Simulation summary

- (01-12) surface of α-AlF3 at its hexacoordinate site, ligand transfer F* + Ga(CH3)3 → CH3* + GaF(CH3)2, which hands CH3 to a top Al atom (originally bonded to 6 F), 1.92 nm² cell: RPBE//r2SCAN+rVV10 (remark: not checked against measurements) energy of the deepest well located, relative to the separated reactants -0.83 eV, E(separated products) − E(most strongly bound state found) 1.53 eV
- InF3(01-12), ligand transfer F* + SiBr4 → Br* + SiFBr3, which hands Br to a top In atom (originally bonded to 6 F), 1.17 nm² cell: ωB97M-V//r2SCAN+rVV10 (remark: not checked against measurements) energy of the deepest well located, relative to the separated reactants -1.59 eV, E(separated products) − E(most strongly bound state found) 0.55 eV